Task: estimate the PBEsol+DMFT result for lanthanum substituting for titanium in CsCl-type TiRu (1 in every 16 substituted).
Answer: maximum dynamically screened moment of a d shell in the paramagnetic state 0.059 μ_B and highest instantaneous on-site magnetic moment of the d electrons 1.559 μ_B

Task: estimate the PET-MAD-S 1.6+D3(BJ) (machine-learned potential) result for Cu2Ga6As3PTe4 in #42.
Answer: transverse elastic wave velocity in the polycrystal 2.431 km s⁻¹ and Debye temperature from elastic wave velocities 278.1 K

Q: What does WC give for Ba4AsBr5 in #71?
A: The calculated E_gap is 1.5 eV.

Task: estimate the optPBE-vdW result for neutral chromium on the lithium site in a sheet of LiCrBr4 (36 atoms per supercell).
Answer: calculated largest gap near E_F 0.976 eV and calculated energy separation between the highest filled and lowest empty states 0.000 eV

Task: estimate the HSE result for aluminum substituting for gallium (site 5 of 7) in Ga7P3As3Sb in #160 (1 in every 21 substituted).
Answer: substitution energy -0.4 eV

Q: What does HSE give for a neutral V-on-Ti antisite (site 2 of 2) in Ti3V2C5 in C2/m (30-atom cell)?
A: The density of states N(E) averaged over approximately E_F ± 0.4 eV is 0.286 states/eV per atom.

Q: What does PET-OMat-S (machine-learned potential) give for Sr4Ag in #87 (remark: without LO-TO splitting)?
A: The highest phonon wavenumber at q = 0 (without LO–TO splitting) is 103 cm^-1.

Q: What does vdW-DF-cx give for tin substituting for zinc in rock-salt ZnO in #225 (1 in every 27 substituted) (remark: doubtful: it includes the strain energy of another functional's geometry)?
A: The substitution energy is 2.3 eV.